r2SCAN+rVV10 gives an N atom (bonded to 2 C, and to Ti of the surface) of intact adsorbed imidazole on hydroxyl-covered anatase TiO2(001) with a terminal OH density of 4.7 × 10¹⁴ cm⁻² (coverage 0.78 per nm²) (remark: the real surface's full reconstruction is left out) a min. N-C bond distance of 1.33 Å, a max. N-C bond distance of 1.38 Å, a bond length between adsorbate N and surface Ti of 2.23 Å and a height above the topmost non-hydrogen atom of the adsorbate-free surface of 0.5 Å.
r2SCAN+rVV10 gives an N atom (in C6H18N3Ti; bonded to 2 C and Ti, and to Si of the surface; one of 2 alike) of reacted Ti(NMe2)4 (split into C6H18N3Ti (on N and Si) and C2H6N (on Si)) on bare β-Si3N4 (0001) surface (coverage 0.67 per nm²) (remark: the surface is metastable, as it has a lower form; other products may be lower) a min. N-C bond distance of 1.48 Å, a max. N-C bond distance of 1.49 Å, a length of the N–Ti bond of 2.41 Å, a bond length between adsorbate N and surface Si of 1.78 Å and a height above the topmost non-hydrogen atom of the adsorbate-free surface of 1.3 Å.
r2SCAN+rVV10 predicts that an N atom (bonded to 2 C and Zr, and to Zr of the surface; one of 2 alike) of intact adsorbed Zr(NMe2)4 on hydroxylated m-ZrO2(-111) at a bridging OH coverage of 4.5 nm⁻² (coverage 0.75 per nm²) (remark: a bond of the surface opens) has a min. N-C bond distance of 1.46 Å, a max. N-C bond distance of 1.47 Å, a length of the N–Zr bond of 2.27 Å, a bond length between adsorbate N and surface Zr of 2.41 Å and a height above the topmost non-hydrogen atom of the adsorbate-free surface of 1.0 Å.
r2SCAN+rVV10 predicts that an N atom (in C6H18N3Zr; bonded to 2 C and Zr, and to Hf of the surface) of the adsorbed product of the step O-H* + Zr(NMe2)4 → O-Zr(NMe2)3* + HNMe2 on hydroxylated m-HfO2(-111) with 2.3 terminal OH, 2.3 bridging OH and 2.3 H2O per nm² (coverage 0.76 per nm²) (remark: the product may have lower forms) has a min. N-C bond distance of 1.46 Å, a max. N-C bond distance of 1.48 Å, a length of the N–Zr bond of 2.19 Å, a bond length between adsorbate N and surface Hf of 2.44 Å and a height above the topmost non-hydrogen atom of the adsorbate-free surface of 0.5 Å.
r2SCAN+rVV10 gives an N atom (bonded to 2 C and Zr; one of 3 alike) of intact adsorbed Zr(NMe2)4 on F-covered α-cristobalite SiO2(101) (F coverage = 4.9 nm⁻²) (coverage 0.61 per nm²) (remark: at best metastable, as a reacted form is lower) a min. N-C bond distance of 1.44 Å, a max. N-C bond distance of 1.45 Å, a length of the N–Zr bond of 2.03 Å and a height above the topmost non-hydrogen atom of the adsorbate-free surface of 2.3 Å.
r2SCAN+rVV10 gives an N atom (in C4H13N2OZr; bonded to 2 C and Zr, and to Ga of the surface) of the adsorbed product of the step O-Zr(NMe2)3* + H2O → O-Zr(NMe2)2(OH)* + HNMe2 (earlier: Zr(NMe2)4 binds at O-H and loses NMe2 as HNMe2) on amorphous InGaZnO4 bearing 6.9 OH groups per square nanometer (coverage 0.86 per nm²) (remark: one small patch, and a learned potential made the glass; the surface is metastable, as it has a lower form; the product may have lower forms) a min. N-C bond distance of 1.46 Å, a max. N-C bond distance of 1.47 Å, a length of the N–Zr bond of 2.30 Å, a bond length between adsorbate N and surface Ga of 1.98 Å and a height above the topmost non-hydrogen atom of the adsorbate-free surface of 0.8 Å.
r2SCAN+rVV10 gives an N atom (in C12H29N3Ta; bonded to 2 C and Ta, and to Ti of the surface) of the adsorbed product of the step Ta(NtBu)(NEt2)3 → Ta(NtBu)(NEt2)2* + NEt2* on clean TiN(100) slab (coverage 0.86 per nm²) (remark: the product may have lower forms) a min. N-C bond distance of 1.48 Å, a max. N-C bond distance of 1.49 Å, a length of the N–Ta bond of 2.12 Å, a bond length between adsorbate N and surface Ti of 2.31 Å and a height above the topmost non-hydrogen atom of the adsorbate-free surface of 2.3 Å.